Simulation summary

r2SCAN+rVV10 predicts that HNEt2 adsorbed on bare TiN(100) (adsorbed without dissociation, 0.86/nm²) has a shortest bond from adsorbate N to surface Ti of 2.35 Å, a largest change in C-N bond length on adsorption of 0.024 Å and a largest change in C-H bond length on adsorption of -0.013 Å.